DFT results

| formula | symmetry | system | theory | result |
|---|---|---|---|---|
| TaNi4Al5 | P4/mmm | - | PBEsol | bulk modulus 172 GPa |
| Nb6WPt(100) | I4/mmm | 9.2 Å film | r²SCAN | E_surf 2.40 J/m² |
| PdTe2 (palladium ditelluride) | P-3m1 | N_Te center, 1 in 18 | PET-OMAD-S (machine-learned potential) | energy of substitution 3.85 eV |
| Ca2Pd6As3(10-10) | P-62m | 18.9 Å film | HSEsol | work function 3.84 eV |